Simulation summary

Within hybrid DFT (HSE06), a neutral Pd-on-Y antisite in Y2Pd6B (space group Fm-3m) (36-atom cell) is found to have a density of electronic states g(E) within roughly 0.4 eV on either side of the Fermi level of 0.353 states/eV per atom.